First-principles data

| Crystal | Symmetry | Case | measured | Functional | Remark | Result |
|---|---|---|---|---|---|---|
| calcium orthostannate | Pbam, #55 | - | - | r2SCAN | - | dE_g/dT at room temperature -0.87 meV/K; zero-point motion correction to the bandgap -506 meV; vibrational correction to the energy gap at room temperature including zero-point motion -642 meV; change in band gap from 0 to 300 K -136 meV; directionally averaged high-frequency permittivity 3.70 |
| anatase titania | - | - | electronic permittivity 6.25 (anatase, single crystal, from square of refractive index) | r2SCAN | - | wavenumber of the most intense Raman band 137 cm^-1; area % of the strongest Raman peak 71; scattering efficiency per unit path length and solid angle of the strongest Raman peak 8300 ×10⁻⁹ per cm per sr; Raman scattering efficiency dS/dΩ summed over all modes 12000 ×10⁻⁹ per cm per sr; directionally averaged high-frequency permittivity 6.01 |
| V2O5 | C2/m | holes | - | r2SCAN+SOC | - | Seebeck coefficient (1e+18 cm⁻³ doping, 300 K) 731 uV/K; Seebeck coefficient (1e+19 cm⁻³ doping, 300 K) 533 uV/K; Seebeck coefficient (1e+20 cm⁻³ doping, 300 K) 337 uV/K; Seebeck coefficient (1e+21 cm⁻³ doping, 300 K) 155 uV/K |
| Sn2Be2AsP3 | C2, #5 | electron transport | - | r2SCAN+SOC | The undoped crystal's own electrons and holes change the coefficient by 10 μV/K or more up to 10¹⁸ per cm³ at 900 K, and the second set's often at heavier doping and lower temperature too. Those values hang on the gap, and on giving electrons and holes the same relaxation time. r2SCAN usually makes a gap too narrow. HSE06 gives these bands a gap of 1.44 eV | (PF/τ)_max (300 K) 7.6 ×10¹⁰ W/(m K² s); (PF/τ)_max (600 K) 30 ×10¹⁰ W/(m K² s); (PF/τ)_max (900 K) 66 ×10¹⁰ W/(m K² s) |
| Cu4FeGe2S7 | C2 | at 300 K | - | r2SCAN | - | 50% thermal conductivity accumulation frequency 38 cm^-1; 90% thermal conductivity accumulation frequency 62 cm^-1 |
| argyrodite Li6O5PCl | - | electron transport | - | HSE06+SOC | - | Seebeck coefficient (1e+18 cm⁻³ doping, 300 K) -422 uV/K; Seebeck coefficient (1e+19 cm⁻³ doping, 300 K) -230 uV/K; Seebeck coefficient (1e+20 cm⁻³ doping, 300 K) -78 uV/K |
| Ca2Pt3O8 | R-3m | - | - | r2SCAN+SOC | The undoped crystal's own electrons and holes change the coefficient by 10 μV/K or more up to 10¹⁸ per cm³ at 900 K, and the second set's often at heavier doping and lower temperature too. Those values hang on the gap, and on giving electrons and holes the same relaxation time. r2SCAN usually makes a gap too narrow. HSE06 gives these bands a gap of 2.98 eV | ni at 900 K 9e+16 cm⁻³ |
| LaCN2Br | P21/m, #11 | 600 K | - | r2SCAN | - | 50% thermal conductivity accumulation frequency at 100 nm grain size 68 cm^-1; 90% thermal conductivity accumulation frequency at 100 nm grain size 152 cm^-1 |